Calculated properties

Q: What does transition-state theory on PBEsol with r2SCAN+rVV10's prefactor give for a gold adatom on aluminum (110) (remark: the same calculation in r2SCAN+rVV10 missed its lab check on barriers; the prefactor is assumed, and may be tenfold off)?
A: The rate per path of exchange with a surface atom (25 °C) is 37000 s⁻¹, the rate per path of exchange with a surface atom (100 °C) is 1.4e+06 s⁻¹, the rate per path of exchange with a surface atom (250 °C) is 8.2e+07 s⁻¹ and the rate per path of exchange with a surface atom (400 °C) is 7.9e+08 s⁻¹.